Relaxed structures from a DFT study of Al on Sc's site next to N on O's site in Sc2O3 (Ia-3)

They can include metastable forms and reference structures, such as a clean host or a free molecule. Learned potentials proposed many of the starting structures, and made any amorphous part.

A periodic cell (AlNO95Sc63, charge +2, net moment 1 μB), relaxed in HSE06:
160
Lattice="0 9.8249 9.8249 -9.8249 -9.8249 0 0 -9.8249 9.8249" pbc="T T T"
O -3.882 -3.465 1.179
O -6.087 -5.993 1.514
Sc -7.347 -7.352 2.464
Sc -4.583 -4.953 2.469
Sc -2.549 -2.514 2.467
Sc -0.284 0.109 2.544
O -8.641 -8.753 3.417
O -6.079 -3.848 3.402
O -3.75 -1.071 3.371
O -1.088 -1.477 3.602
O -5.977 -8.309 3.761
O -3.84 -6.432 3.757
O -8.306 -6.076 3.849
O -3.394 -3.742 3.831
O -1.495 1.205 3.868
Sc -9.812 -7.33 4.598
Sc -4.935 -2.447 4.563
Sc -7.346 -9.469 4.936
Sc -2.446 -5.263 4.91
Sc -7.362 -4.565 4.917
Sc -2.469 -0.34 4.896
Sc -0.004 -2.448 5.233
Sc -4.901 -7.354 5.267
O -8.3 -10.989 5.975
O -3.388 -8.646 6.01
O -6.417 -6.085 5.987
O -1.511 -3.733 5.96
O -3.401 1.163 5.97
O -8.731 -8.304 6.086
O -1.064 -6.418 6.077
O -5.973 -3.395 6.077
O -3.842 -1.509 6.062
O -1.071 3.391 6.087
O -8.663 -13.645 6.414
O -3.733 -5.978 6.437
O -8.651 -3.849 6.428
O -1.159 -1.06 6.367
O -6.047 -8.77 6.458
Sc -2.425 -7.337 7.349
Sc -7.36 -12.28 7.354
Sc -9.466 -9.828 7.366
Sc -4.561 -9.775 7.367
Sc -7.361 -7.368 7.383
Sc -5.254 -4.904 7.371
Sc -0.349 -4.885 7.367
Sc -7.357 -2.453 7.353
Sc -2.46 -2.444 7.357
Sc -4.565 0 7.364
Sc -2.459 2.441 7.374
Sc -0.322 4.873 7.361
O -8.666 -15.803 8.306
O -5.967 -10.926 8.343
O -8.638 -5.995 8.311
O -3.745 -3.829 8.308
O -6.086 -1.06 8.315
O -1.16 1.049 8.307
O -1.209 -8.741 8.397
O -1.065 -3.376 8.65
O -8.754 -1.53 8.634
O -1.052 6.374 8.63
O -8.718 -11.341 8.653
O -3.743 -8.385 8.746
O -5.944 -6.45 8.66
O -3.399 -1.166 8.746
O -3.844 1.511 8.655
O -6.453 -13.594 8.755
O -8.293 -8.67 8.757
O -1.516 -6.065 8.761
O -6.427 -3.753 8.752
O -1.506 3.725 8.762
O -3.158 -11.202 9.064
Sc -9.797 -17.168 9.459
Sc -4.985 -12.392 9.526
Sc -9.821 -7.389 9.481
Sc -4.921 -2.449 9.474
Sc -7.383 -15.105 9.827
Sc -7.352 -10.183 9.831
Sc -7.35 -5.28 9.82
Sc -2.455 -4.536 9.827
Sc -7.39 -0.349 9.811
Sc -2.457 0.342 9.825
Sc -2.466 5.235 9.815
Al -2.422 -9.013 9.867
N -2.306 -10.892 10.095
Sc -9.751 -2.56 10.097
Sc -9.819 -12.275 10.177
Sc -4.92 -7.345 10.209
Sc -4.917 2.437 10.168
O -8.309 -13.579 10.898
O -6.408 -8.659 10.892
O -3.385 -6.057 10.905
O -8.306 -3.753 10.868
O -1.517 -1.167 10.904
O -6.451 1.158 10.905
O -3.4 3.723 10.893
O -8.772 -16.275 11.003
O -5.981 -11.358 11.004
O -1.116 -8.361 10.975
O -8.754 -6.424 10.989
O -3.851 -3.372 11.001
O -6.043 -1.514 10.994
O -1.071 1.511 10.996
O -8.654 -10.889 11.337
O -3.689 -8.717 11.308
O -6.074 -5.977 11.347
O -1.167 -3.831 11.346
O -8.834 -1.081 11.279
O -3.757 1.05 11.341
O -1.175 6.068 11.315
Sc -9.476 -14.724 12.286
Sc -7.375 -12.28 12.291
Sc -5.246 -9.817 12.265
Sc -7.372 -7.371 12.286
Sc -2.475 -7.322 12.331
Sc -9.486 -4.92 12.279
Sc -4.567 -4.882 12.283
Sc -7.389 -2.45 12.292
Sc -2.455 -2.446 12.295
Sc -5.275 -0.003 12.286
Sc -0.352 -0.002 12.285
Sc -2.462 2.439 12.278
O -8.659 -8.749 13.221
O -1.167 -5.963 13.237
O -6.095 -3.815 13.215
O -1.174 3.854 13.204
O -3.759 -1.061 13.272
O -8.754 -13.219 13.575
O -5.972 -8.311 13.56
O -3.853 -6.417 13.574
O -8.774 -3.394 13.553
O -1.073 -1.51 13.588
O -6.424 -10.984 13.665
O -8.317 -6.069 13.658
O -3.413 -3.736 13.691
O -6.451 -1.163 13.667
O -1.521 1.166 13.682
Sc -9.823 -7.371 14.38
Sc -4.923 -2.45 14.407
Sc -7.374 -9.475 14.734
Sc -2.472 -5.266 14.744
Sc -7.376 -4.559 14.732
Sc -2.449 -0.347 14.756
Sc -9.804 -12.277 15.086
Sc -4.923 -7.376 15.09
O -8.317 -10.985 15.806
O -6.442 -6.082 15.798
O -1.505 -3.762 15.796
O -8.783 -8.315 15.909
O -5.981 -3.404 15.904
O -3.845 -1.506 16.01
O -6.088 -8.756 16.248
O -3.751 -5.991 16.254
O -1.177 -1.089 16.282
Sc -2.414 -2.555 17.142
Sc -9.503 -9.826 17.207
Sc -7.375 -7.377 17.181
Sc -5.275 -4.939 17.185
O -3.758 -3.87 18.132
O -5.995 -6.444 18.482
O -8.325 -8.659 18.575

A periodic cell (AlNO95Sc63, net moment 1 μB), relaxed in HSE06:
160
Lattice="0 9.8249 9.8249 -9.8249 -9.8249 0 0 -9.8249 9.8249" pbc="T T T"
O -1.525 -1.141 1.067
O -3.838 -3.393 1.165
O -6.069 -5.986 1.522
Sc -0.396 0.05 2.435
Sc -7.363 -7.375 2.45
Sc -4.553 -4.911 2.456
Sc -2.454 -2.447 2.457
O -8.681 -8.757 3.397
O -6.072 -3.845 3.395
O -3.747 -1.071 3.395
O -5.987 -8.313 3.749
O -3.844 -6.431 3.748
O -1.069 -1.466 3.744
O -8.337 -6.082 3.849
O -3.388 -3.744 3.841
O -1.611 1.253 3.755
Sc -9.824 -7.384 4.552
Sc -4.909 -2.455 4.56
Sc -7.372 -9.475 4.911
Sc -2.456 -5.266 4.914
Sc -7.369 -4.554 4.914
Sc -2.468 -0.32 4.893
Sc -4.914 -7.37 5.268
Sc -0.007 -2.442 5.261
O -8.311 -10.987 5.984
O -3.399 -8.662 5.993
O -6.431 -6.079 5.979
O -1.518 -3.741 5.981
O -3.399 1.163 5.99
O -1.075 3.39 6.043
O -8.77 -8.304 6.065
O -1.074 -6.43 6.078
O -5.982 -3.396 6.078
O -3.84 -1.511 6.074
O -8.665 -13.66 6.426
O -6.084 -8.757 6.431
O -3.748 -5.985 6.43
O -8.66 -3.845 6.428
O -1.171 -1.055 6.423
Sc -7.371 -12.283 7.37
Sc -9.475 -9.827 7.372
Sc -4.56 -9.827 7.378
Sc -7.364 -7.364 7.373
Sc -2.457 -7.369 7.372
Sc -5.263 -4.912 7.372
Sc -0.354 -4.909 7.369
Sc -7.37 -2.454 7.37
Sc -2.457 -2.456 7.371
Sc -4.563 -0.004 7.37
Sc -2.463 2.452 7.366
Sc -0.36 4.915 7.356
O -8.664 -15.804 8.306
O -6.082 -10.895 8.309
O -1.173 -8.757 8.33
O -8.66 -5.981 8.303
O -3.742 -3.854 8.317
O -6.078 -1.075 8.313
O -1.166 1.071 8.308
O -6.424 -13.573 8.749
O -8.757 -11.337 8.661
O -3.85 -8.306 8.686
O -5.975 -6.427 8.665
O -1.521 -6.077 8.748
O -1.069 -3.399 8.67
O -8.757 -1.517 8.659
O -3.841 1.514 8.662
O -1.518 3.748 8.741
O -1.068 6.43 8.659
O -3.401 -10.983 8.765
O -8.306 -8.656 8.754
O -6.429 -3.747 8.755
O -3.397 -1.171 8.759
Sc -4.91 -12.279 9.472
Sc -0.021 -7.359 9.494
Sc -4.909 -2.468 9.479
Sc -0.001 2.459 9.467
Sc -7.36 -15.095 9.815
Sc -7.359 -10.173 9.828
Sc -7.367 -5.264 9.823
Sc -7.372 -0.353 9.826
Sc -2.456 0.35 9.826
Sc -2.454 5.269 9.821
Sc -2.472 -9.433 9.852
Sc -2.445 -4.584 9.851
Sc -9.819 -12.281 10.179
Sc -4.891 -7.351 10.213
Sc -4.909 2.455 10.18
Sc -0.002 7.382 10.181
O -8.291 -13.563 10.877
O -6.403 -8.655 10.894
O -8.311 -3.741 10.892
O -1.52 -1.173 10.898
O -6.426 1.162 10.897
O -3.389 3.747 10.892
O -8.717 -16.267 10.975
O -5.966 -11.326 10.993
O -1.163 -8.228 11.014
O -8.754 -6.427 10.986
O -3.324 -6.128 10.967
O -3.84 -3.426 10.995
O -5.982 -1.521 10.994
O -1.069 1.515 10.989
O -8.655 -10.889 11.342
O -6.069 -5.978 11.34
O -8.672 -1.052 11.339
O -3.746 1.066 11.344
O -1.165 5.995 11.344
O -1.156 -3.848 11.359
O -3.702 -8.661 11.452
Sc -9.431 -14.744 12.26
Sc -7.356 -12.272 12.281
Sc -5.249 -9.8 12.297
Sc -7.373 -7.369 12.281
Al -2.49 -7.371 12.252
Sc -4.538 -4.951 12.3
Sc -9.474 -4.909 12.279
Sc -7.376 -2.454 12.281
Sc -2.455 -2.47 12.287
Sc -5.265 -0.007 12.282
Sc -0.357 -0.004 12.282
Sc -2.456 2.455 12.281
N -1.277 -6.02 13.025
O -8.668 -8.754 13.218
O -6.082 -3.851 13.221
O -3.749 -1.083 13.221
O -1.167 3.844 13.218
O -3.832 -6.522 13.529
O -8.739 -13.212 13.571
O -6.008 -8.313 13.577
O -8.767 -3.391 13.569
O -1.074 -1.521 13.574
O -6.422 -10.987 13.672
O -8.312 -6.077 13.663
O -3.407 -3.771 13.674
O -6.433 -1.167 13.67
O -1.523 1.163 13.67
Sc -4.92 -2.466 14.382
Sc -0.004 2.455 14.383
Sc -7.377 -9.475 14.741
Sc -2.48 -5.295 14.724
Sc -7.374 -4.56 14.736
Sc -2.461 -0.358 14.741
Sc -4.911 -7.379 15.073
Sc -0.004 -2.463 15.088
O -8.315 -10.993 15.81
O -6.435 -6.081 15.802
O -1.523 -3.754 15.804
O -8.764 -8.31 15.906
O -5.986 -3.397 15.902
O -3.849 -1.518 15.905
O -3.759 -5.995 16.245
O -6.084 -8.763 16.256
O -1.17 -1.069 16.255
Sc -9.48 -9.824 17.201
Sc -7.376 -7.372 17.194
Sc -5.268 -4.916 17.188
Sc -2.458 -2.456 17.194
O -3.745 -3.847 18.131
O -5.98 -6.434 18.483
O -8.32 -8.658 18.591

A periodic cell (AlNO95Sc63, charge -1), relaxed in HSE06:
160
Lattice="0 9.8249 9.8249 -9.8249 -9.8249 0 0 -9.8249 9.8249" pbc="T T T"
O -1.527 -1.146 1.068
O -3.842 -3.397 1.165
O -6.072 -5.982 1.516
Sc -0.402 0.041 2.444
Sc -7.381 -7.362 2.459
Sc -4.559 -4.914 2.455
Sc -2.457 -2.455 2.459
O -8.691 -8.757 3.385
O -6.075 -3.843 3.392
O -3.753 -1.087 3.391
O -1.07 -1.504 3.744
O -1.642 1.17 3.745
O -5.991 -8.31 3.751
O -3.847 -6.433 3.75
O -8.282 -6.08 3.842
O -3.393 -3.752 3.842
Sc -0.075 2.483 4.488
Sc -4.919 -2.458 4.558
Sc -7.394 -9.458 4.912
Sc -2.458 -5.269 4.914
Sc -7.377 -4.564 4.902
Sc -2.468 -0.338 4.889
Sc -4.919 -7.373 5.272
Sc -0.004 -2.447 5.263
O -8.31 -10.993 5.977
O -3.394 -8.661 5.994
O -6.424 -6.079 5.989
O -1.519 -3.746 5.975
O -3.395 1.155 5.994
O -8.752 -8.316 6.085
O -1.073 -6.433 6.077
O -5.982 -3.398 6.079
O -3.849 -1.519 6.076
O -1.066 3.381 6.095
O -8.662 -13.665 6.425
O -6.075 -8.757 6.433
O -3.746 -5.986 6.432
O -8.657 -3.848 6.433
O -1.169 -1.061 6.422
Sc -7.369 -12.281 7.369
Sc -9.471 -9.814 7.363
Sc -4.555 -9.826 7.381
Sc -7.375 -7.371 7.365
Sc -2.455 -7.37 7.376
Sc -5.266 -4.917 7.374
Sc -0.354 -4.909 7.368
Sc -7.37 -2.459 7.367
Sc -2.457 -2.457 7.368
Sc -4.561 -0.002 7.37
Sc -2.462 2.465 7.362
Sc -0.361 4.908 7.357
O -8.665 -15.804 8.305
O -6.077 -10.894 8.307
O -1.171 -8.757 8.333
O -8.658 -5.98 8.313
O -3.743 -3.851 8.315
O -6.078 -1.075 8.313
O -1.166 1.07 8.316
O -1.064 -3.394 8.648
O -6.421 -13.572 8.746
O -8.747 -11.332 8.654
O -3.846 -8.304 8.687
O -5.97 -6.426 8.673
O -1.519 -6.074 8.746
O -8.758 -1.518 8.66
O -3.847 1.513 8.666
O -1.071 6.433 8.663
O -3.399 -10.982 8.768
O -8.305 -8.654 8.768
O -6.429 -3.748 8.758
O -3.395 -1.17 8.759
O -1.519 3.75 8.761
Sc -4.911 -12.28 9.471
Sc -0.019 -7.358 9.497
Sc -4.908 -2.467 9.476
Sc 0 2.459 9.47
Sc -7.374 -15.084 9.829
Sc -7.359 -10.174 9.829
Sc -7.36 -5.271 9.825
Sc -7.372 -0.353 9.829
Sc -2.457 0.357 9.825
Sc -2.455 5.269 9.822
Sc -2.475 -9.427 9.869
Sc -2.442 -4.575 9.852
Sc -9.818 -12.279 10.175
Sc -4.874 -7.349 10.225
Sc -4.918 2.455 10.18
Sc -0.002 7.38 10.182
O -8.295 -13.553 10.868
O -6.401 -8.656 10.898
O -8.31 -3.746 10.892
O -1.522 -1.151 10.899
O -6.427 1.161 10.895
O -3.393 3.747 10.896
O -8.733 -16.265 10.973
O -5.968 -11.329 10.992
O -1.153 -8.225 11.021
O -8.748 -6.43 10.992
O -3.316 -6.118 10.963
O -3.845 -3.42 10.991
O -5.982 -1.521 10.993
O -1.07 1.526 10.994
O -8.657 -10.883 11.342
O -6.062 -5.979 11.349
O -1.161 -3.797 11.308
O -8.67 -1.061 11.337
O -3.749 1.071 11.349
O -1.164 5.989 11.344
O -3.699 -8.66 11.448
Sc -9.53 -14.786 12.302
Sc -7.376 -12.29 12.275
Sc -5.243 -9.801 12.294
Sc -7.365 -7.372 12.284
Al -2.427 -7.326 12.3
Sc -4.521 -4.95 12.303
Sc -9.469 -4.911 12.279
Sc -7.372 -2.454 12.282
Sc -2.454 -2.468 12.28
Sc -5.272 -0.001 12.287
Sc -0.359 -0.002 12.281
Sc -2.46 2.456 12.281
N -1.212 -6.047 13.133
O -8.666 -8.753 13.22
O -6.079 -3.852 13.22
O -3.751 -1.072 13.221
O -1.167 3.844 13.219
O -3.822 -6.527 13.523
O -8.752 -13.212 13.577
O -6.004 -8.314 13.579
O -8.761 -3.396 13.569
O -1.075 -1.517 13.574
O -6.427 -10.988 13.671
O -8.311 -6.079 13.666
O -3.411 -3.754 13.668
O -6.438 -1.165 13.667
O -1.523 1.165 13.672
Sc -4.916 -2.466 14.379
Sc -0.001 2.454 14.383
Sc -7.371 -9.476 14.74
Sc -2.41 -5.31 14.659
Sc -7.368 -4.559 14.735
Sc -2.461 -0.358 14.74
Sc -4.892 -7.374 15.075
Sc -0.003 -2.468 15.089
O -8.312 -10.991 15.814
O -6.435 -6.081 15.799
O -1.51 -3.748 15.805
O -8.763 -8.309 15.906
O -5.983 -3.398 15.9
O -3.847 -1.517 15.906
O -3.761 -6.005 16.247
O -6.081 -8.762 16.257
O -1.17 -1.064 16.257
Sc -9.478 -9.824 17.203
Sc -7.371 -7.368 17.196
Sc -5.26 -4.923 17.182
Sc -2.455 -2.46 17.191
O -3.743 -3.847 18.131
O -5.983 -6.432 18.482
O -8.318 -8.659 18.59

A periodic cell (AlNO95Sc63, charge +2, net moment 1 μB), relaxed in DD-r2SCAN (23.5% exact exchange):
160
Lattice="0 9.7988 9.7988 -9.7988 -9.7988 0 0 -9.7988 9.7988" pbc="T T T"
O -3.87 -3.452 1.176
O -6.072 -5.975 1.509
Sc -7.329 -7.332 2.457
Sc -4.573 -4.939 2.461
Sc -2.539 -2.509 2.463
Sc -0.285 0.109 2.532
O -8.619 -8.729 3.406
O -6.064 -3.838 3.391
O -3.739 -1.068 3.359
O -1.084 -1.475 3.592
O -3.831 -6.415 3.746
O -5.961 -8.286 3.75
O -8.284 -6.059 3.838
O -3.386 -3.732 3.822
O -1.493 1.201 3.855
Sc -9.786 -7.311 4.586
Sc -4.922 -2.44 4.551
Sc -7.327 -9.446 4.922
Sc -2.44 -5.247 4.896
Sc -7.343 -4.554 4.903
Sc -2.464 -0.336 4.881
Sc -0.005 -2.44 5.215
Sc -4.889 -7.336 5.251
O -1.509 -3.722 5.942
O -8.279 -10.959 5.957
O -3.378 -8.624 5.994
O -6.401 -6.069 5.969
O -3.833 -1.504 6.044
O -3.392 1.161 5.951
O -8.709 -8.281 6.069
O -1.06 -6.401 6.06
O -5.957 -3.385 6.06
O -1.068 3.382 6.069
O -1.157 -1.056 6.35
O -8.64 -13.609 6.396
O -6.031 -8.747 6.442
O -3.723 -5.962 6.42
O -8.628 -3.838 6.411
Sc -7.341 -12.246 7.334
Sc -9.444 -9.801 7.345
Sc -2.419 -7.318 7.33
Sc -0.346 -4.871 7.346
Sc -7.338 -2.445 7.332
Sc -2.454 -2.437 7.337
Sc -4.556 0.001 7.343
Sc -0.321 4.862 7.34
Sc -4.546 -9.751 7.353
Sc -7.341 -7.349 7.362
Sc -5.239 -4.891 7.35
Sc -2.453 2.436 7.353
O -8.643 -15.76 8.283
O -5.953 -10.895 8.319
O -8.616 -5.978 8.288
O -3.735 -3.819 8.284
O -6.071 -1.056 8.291
O -1.158 1.047 8.283
O -1.21 -8.722 8.377
O -8.697 -11.311 8.629
O -5.927 -6.432 8.635
O -1.063 -3.367 8.626
O -8.733 -1.525 8.61
O -3.835 1.508 8.63
O -1.052 6.359 8.606
O -6.436 -13.556 8.731
O -8.271 -8.646 8.734
O -3.732 -8.358 8.722
O -1.512 -6.05 8.737
O -6.412 -3.742 8.728
O -3.391 -1.162 8.723
O -1.503 3.716 8.738
O -3.153 -11.16 9.033
Sc -9.772 -17.123 9.436
Sc -4.909 -2.442 9.45
Sc -4.968 -12.353 9.5
Sc -9.795 -7.368 9.456
Sc -7.364 -15.062 9.8
Sc -7.333 -10.153 9.804
Al -2.417 -8.99 9.837
Sc -7.332 -5.263 9.793
Sc -2.449 -4.526 9.8
Sc -7.371 -0.345 9.783
Sc -2.451 0.34 9.798
Sc -2.46 5.219 9.788
Sc -9.793 -12.242 10.147
N -2.285 -10.865 10.063
Sc -9.73 -2.55 10.066
Sc -4.905 2.431 10.138
Sc -4.906 -7.326 10.177
O -8.285 -3.741 10.837
O -8.286 -13.542 10.867
O -6.391 -8.635 10.861
O -1.117 -8.338 10.942
O -3.376 -6.043 10.874
O -1.514 -1.164 10.873
O -6.436 1.156 10.874
O -3.391 3.714 10.863
O -8.751 -16.232 10.974
O -5.964 -11.326 10.973
O -8.732 -6.407 10.959
O -3.842 -3.363 10.97
O -6.027 -1.51 10.963
O -1.068 1.508 10.966
O -8.81 -1.076 11.248
O -8.631 -10.858 11.306
O -3.675 -8.702 11.27
O -6.058 -5.96 11.315
O -1.165 -3.821 11.315
O -3.748 1.047 11.31
O -1.172 6.051 11.286
Sc -5.23 -9.79 12.23
Sc -9.463 -4.905 12.244
Sc -2.456 2.433 12.245
Sc -9.453 -14.685 12.252
Sc -7.356 -12.246 12.257
Sc -7.353 -7.35 12.252
Sc -2.469 -7.303 12.296
Sc -4.558 -4.87 12.25
Sc -7.372 -2.442 12.257
Sc -2.449 -2.439 12.261
Sc -5.259 -0.003 12.251
Sc -0.35 -0.001 12.251
O -8.636 -8.726 13.184
O -1.165 -5.948 13.199
O -6.08 -3.805 13.178
O -3.749 -1.057 13.234
O -1.172 3.845 13.168
O -8.732 -13.183 13.538
O -5.955 -8.288 13.522
O -3.844 -6.401 13.536
O -8.753 -3.384 13.516
O -6.408 -10.954 13.628
O -8.295 -6.053 13.621
O -1.07 -1.506 13.551
O -6.435 -1.159 13.629
O -1.518 1.164 13.646
O -3.404 -3.725 13.654
Sc -9.797 -7.35 14.342
Sc -4.91 -2.442 14.369
Sc -7.355 -9.451 14.694
Sc -2.465 -5.25 14.703
Sc -7.357 -4.548 14.692
Sc -2.444 -0.344 14.716
Sc -9.78 -12.244 15.044
Sc -4.911 -7.355 15.046
O -8.296 -10.955 15.763
O -6.427 -6.065 15.754
O -1.501 -3.751 15.752
O -8.761 -8.292 15.866
O -5.965 -3.394 15.861
O -3.837 -1.502 15.965
O -6.073 -8.733 16.204
O -3.741 -5.973 16.211
O -1.176 -1.084 16.238
Sc -7.357 -7.356 17.134
Sc -5.26 -4.924 17.139
Sc -2.411 -2.544 17.097
Sc -9.482 -9.798 17.16
O -3.748 -3.857 18.084
O -5.979 -6.426 18.432
O -8.305 -8.635 18.525

A periodic cell (AlNO95Sc63, net moment 1 μB), relaxed in DD-r2SCAN (23.5% exact exchange):
160
Lattice="0 9.7988 9.7988 -9.7988 -9.7988 0 0 -9.7988 9.7988" pbc="T T T"
O -1.521 -1.138 1.063
O -3.828 -3.384 1.162
O -6.053 -5.969 1.518
Sc -7.343 -7.355 2.445
Sc -4.542 -4.898 2.449
Sc -0.393 0.05 2.428
Sc -2.447 -2.441 2.45
O -8.658 -8.733 3.387
O -6.056 -3.835 3.385
O -3.736 -1.068 3.385
O -5.97 -8.29 3.738
O -3.834 -6.414 3.738
O -1.064 -1.463 3.733
O -1.61 1.249 3.744
O -8.312 -6.067 3.839
O -3.378 -3.734 3.831
Sc -0.002 2.435 4.538
Sc -4.895 -2.449 4.55
Sc -7.353 -9.451 4.898
Sc -2.449 -5.25 4.901
Sc -7.348 -4.545 4.9
Sc -2.46 -0.317 4.879
Sc -0.007 -2.436 5.244
Sc -4.9 -7.351 5.252
O -8.288 -10.958 5.967
O -3.389 -8.639 5.976
O -8.748 -8.28 6.048
O -6.413 -6.064 5.962
O -1.514 -3.731 5.964
O -3.389 1.16 5.974
O -1.072 3.38 6.028
O -1.07 -6.414 6.062
O -5.964 -3.387 6.062
O -3.83 -1.508 6.058
O -8.641 -13.625 6.41
O -6.068 -8.735 6.414
O -3.737 -5.969 6.413
O -8.636 -3.836 6.411
O -1.168 -1.052 6.405
Sc -7.351 -12.25 7.35
Sc -0.351 -4.896 7.35
Sc -7.349 -2.448 7.35
Sc -2.456 2.446 7.347
Sc -0.356 4.901 7.337
Sc -9.451 -9.8 7.351
Sc -4.55 -9.801 7.358
Sc -2.45 -7.35 7.353
Sc -7.345 -7.345 7.353
Sc -5.246 -4.899 7.352
Sc -2.45 -2.45 7.351
Sc -4.552 -0.005 7.351
O -8.641 -15.762 8.284
O -6.065 -10.865 8.286
O -1.17 -8.735 8.308
O -8.637 -5.964 8.281
O -3.731 -3.845 8.295
O -6.061 -1.071 8.29
O -1.163 1.067 8.285
O -8.734 -11.307 8.637
O -5.958 -6.411 8.642
O -1.065 -3.39 8.646
O -8.733 -1.514 8.636
O -3.831 1.51 8.639
O -1.064 6.413 8.635
O -6.406 -13.537 8.726
O -3.391 -10.954 8.743
O -8.283 -8.633 8.731
O -3.841 -8.284 8.663
O -1.517 -6.061 8.725
O -6.411 -3.737 8.733
O -3.387 -1.168 8.737
O -1.514 3.738 8.719
Sc -4.896 -12.247 9.449
Sc -0.001 2.452 9.444
Sc -0.021 -7.339 9.472
Sc -4.895 -2.462 9.456
Sc -7.339 -15.053 9.789
Sc -7.34 -10.143 9.801
Sc -2.467 -9.41 9.827
Sc -7.347 -5.248 9.797
Sc -2.437 -4.574 9.826
Sc -7.352 -0.35 9.8
Sc -2.449 0.346 9.8
Sc -2.447 5.253 9.795
Sc -9.793 -12.248 10.15
Sc -4.877 -7.331 10.183
Sc -4.895 2.448 10.15
Sc -0.002 7.362 10.151
O -8.267 -13.526 10.847
O -8.694 -16.223 10.946
O -6.385 -8.632 10.864
O -3.311 -6.113 10.94
O -8.288 -3.731 10.862
O -1.516 -1.17 10.869
O -6.409 1.159 10.868
O -3.379 3.736 10.862
O -5.948 -11.296 10.964
O -1.162 -8.204 10.987
O -8.731 -6.411 10.957
O -3.83 -3.418 10.967
O -5.965 -1.518 10.965
O -1.064 1.511 10.96
O -8.631 -10.859 11.312
O -6.052 -5.961 11.31
O -1.151 -3.838 11.329
O -8.648 -1.048 11.31
O -3.735 1.062 11.315
O -1.162 5.978 11.314
O -3.691 -8.637 11.424
Sc -9.405 -14.702 12.227
Sc -7.335 -12.239 12.248
Sc -7.353 -7.35 12.248
Al -2.485 -7.354 12.221
Sc -9.45 -4.896 12.246
Sc -7.356 -2.448 12.248
Sc -5.248 -0.007 12.249
Sc -0.354 -0.004 12.25
Sc -2.449 2.448 12.249
Sc -5.231 -9.774 12.264
Sc -4.527 -4.939 12.267
Sc -2.448 -2.464 12.254
N -1.271 -6.005 12.989
O -8.644 -8.732 13.182
O -6.065 -3.842 13.185
O -3.738 -1.08 13.185
O -1.164 3.834 13.183
O -8.715 -13.176 13.534
O -5.991 -8.29 13.54
O -3.817 -6.509 13.491
O -8.744 -3.382 13.533
O -1.07 -1.518 13.537
O -6.404 -10.958 13.636
O -8.289 -6.062 13.627
O -3.396 -3.761 13.638
O -6.416 -1.165 13.634
O -1.519 1.16 13.634
Sc -4.906 -2.459 14.346
Sc -0.003 2.449 14.347
Sc -7.357 -9.452 14.701
Sc -2.474 -5.279 14.687
Sc -7.354 -4.55 14.697
Sc -2.454 -0.355 14.701
Sc -4.897 -7.36 15.031
Sc -0.003 -2.457 15.046
O -8.292 -10.964 15.767
O -6.418 -6.065 15.759
O -1.519 -3.744 15.761
O -8.741 -8.288 15.864
O -5.969 -3.388 15.86
O -3.84 -1.515 15.863
O -6.067 -8.741 16.213
O -3.749 -5.978 16.202
O -1.167 -1.065 16.212
Sc -7.356 -7.353 17.149
Sc -5.252 -4.903 17.142
Sc -2.451 -2.449 17.149
Sc -9.456 -9.798 17.156
O -3.735 -3.837 18.082
O -5.963 -6.418 18.433
O -8.297 -8.635 18.543
